Simulation summary

Q: What does r2SCAN give for HfPd (space group Cmcm)?
A: The mass density is 12.80 g/cc, the decomposition energy ΔE_d (compound minus competing phases) is -8 meV/atom, the cohesive energy is 5.92 eV per atom and the D(E_F) is 0.57 per eV per atom.

Q: What does r2SCAN, from the optical spectrum give for tetragonal ScTiN₂ (space group I4₁/amd)?
A: The Drude plasma frequency is 5.49 eV.

Q: What does r2SCAN+rVV10 give for TlBa2BiS4 (space group Cmmm)?
A: The electron effective mass is 0.25 mₑ.

Task: estimate the Boltzmann equation in PET-MAD, on a structure that the potential relaxed and DFT didn't result for orthorhombic ordered Cs₀.₅Na₀.₅P (space group P2₁2₁2₁) (temperature: 300).
Answer: mean lattice thermal conductivity κ_L at room temperature (BTE, machine learning potential) 0.48 W/mK, phonon thermal conductivity in the direction of highest conductivity at room temperature from Boltzmann transport calculations with an ML potential 0.65 W/mK, lattice thermal conductivity along the least conductive direction at room temperature (BTE, machine-learned potential) 0.37 W/mK, ratio of largest to smallest principal lattice thermal conductivity at room temperature from the phonon Boltzmann equation with a machine-learnt potential 1.76, directionally averaged lattice thermal conductivity κ_L of the isotopically pure crystal at room temperature from the phonon BTE with an ML potential 0.48 W/mK and average phonon broadening relative to mode frequency at room temperature from the BTE with a machine-learning force field 6.1 %

Q: What does r2SCAN give for cubic ordered CuSe₀.₇₅S₀.₂₅ (space group P4̄3m)?
A: The volume is 19 Å³/atom.

Task: estimate the r2SCAN with the coupling to phonons result for tetragonal CoCuBe₂ (space group P4/mmm).
Answer: r2SCAN Sommerfeld coefficient 2.13 mJ/(mol K²)

Q: What does r2SCAN, from the optical spectrum give for BaIrSn3 (space group I4mm)?
A: The Drude plasma frequency is 3.54 eV.

Task: estimate the r2SCAN result for LiCaN (space group P42/mmc).
Answer: mass density 2.21 g/cc, decomposition energy ΔE_d (compound minus competing phases) 14 meV/atom and cohesive energy 3.58 eV per atom